DFT results

We ran rev-vdW-DF2 on an ordered monolayer of the amine C8H19N (R-NH2 → RNH2*, R = octyl) on bare (0001) surface of α-Al2O3 (packing density 2.56 molecules/nm², 1 per supercell) (remark: this kind of calculation missed its lab check; such tilts were far too large) and found that its off-normal tilt of the molecular chains is 63 deg.

When a surface O atom (bonded to H and Si, and to In of the adsorbate; donating an H bond to O; 0.2 Å below the adsorbate-free surface's top heavy atom) beside intact adsorbed InMe3 on α-SiO2(0001) (quartz) with 9.7 geminal Si–OH groups per nm² (coverage = 0.70/nm2) is calculated with PBEsol ΔSCF on r2SCAN+rVV10 geometries (remark: its lab check passed, but had no case like this), the O 1s binding energy (referenced to the vacuum level of the adsorbate-free surface, calibrated to one measured line) is 538.16 eV and the ΔE_B(O 1s) relative to the substrate line is 0.18 eV.

When an In atom (with a share of the trapped electrons; neighbours O at 2.06, 2.11 and 2.13 Å; nearest metal In at 2.86 Å; 5.0 Å from the defect) at interstitial H (charge -1; as a hydroxyl; nearest metals Zn at 2.4 Å, In at 2.6 Å, In at 3.0 Å, Ga at 3.2 Å and Ga at 3.2 Å) in underdense amorphous InGaZnO4 of density 5.24 g/cm³ is calculated with LAK on r2SCAN geometries (remark: such values missed their lab check, which had only other elements; a learned potential made the glass; metals trap two of the electrons, and in HSE06 such forms are almost never as stable as charge +1; includes a lasting rearrangement of the glass), the ¹¹⁵In quadrupolar coupling constant C_Q is 299 MHz and the EFG asymmetry parameter η is 0.59.

When the surface reaction between MoCl5* and SiH3* giving MoCl4* and SiH3Cl* on molybdenum (110) is calculated with optB88-vdW//rev-vdW-DF2 (remark: this method puts whole depositions too far uphill), the reaction energy E_rxn, non-interacting separate adsorbates is -0.41 eV.

We ran r2SCAN-D4//ωB97X-D3(BJ) on the gas-phase dissociative ionization e⁻ + GeMe2Cl2 → GeMeCl2⁺ + CH3 + 2 e⁻ (remark: not checked against measurements) and found that its thermochemical onset at 0 K is 10.83 eV.

When an O atom (bonded to H and C, and to Hf of the surface; donating an H bond to O) of intact adsorbed EtOH on bare monoclinic HfO2(-111) (coverage 0.76 per nm²) is calculated with PBEsol ΔSCF on r2SCAN+rVV10 geometries (remark: its lab check passed, but had no case like this), the O 1s binding energy (referenced to the vacuum level of the adsorbate-free surface, calibrated to one measured line) is 537.81 eV and the ΔE_B(O 1s) relative to the substrate line is 2.15 eV.

When antipolar orthorhombic (Pbca) Hf0.5Zr0.5O2 with Mg on 3.12% of the cation sites and compensating vacancies on 1.56% of the O sites (clamped to the polar phase's (111) plane at -1% biaxial strain, in its own lowest orientation, one quasi-random Zr16Hf15MgO63 cell) is calculated with PBEsol (remark: not checked against measurements), the relative energy (polar Pca2_1 film = 0) is -13.6 meV per formula unit.

When the aqueous [SnCl3(OH)(H2O)2] complex (octahedral structure, 2S + 1 = 1) is calculated with B3LYP-D4/C-PCM with 12 explicit outer waters, the mean distance from tin to the coordinated chlorine atoms is 2.454 Å, the ⟨r(Sn–O_OH)⟩ is 2.035 Å, the ⟨r(Sn–OH2)⟩ is 2.152 Å, the number of hydrogen bonds accepted from the solute by outer-shell water molecules is 5 and the no. of H-bonds accepted from outer H₂O is 3.